LDA run on Hf3S3SeTe2 in C2/m, no. 12 (remark: doubtful: it includes the strain energy of another functional's geometry) finished: mixing enthalpy with respect to P-3m1 HfSSe and P-3m1 HfSTe = 5.844 meV atom⁻¹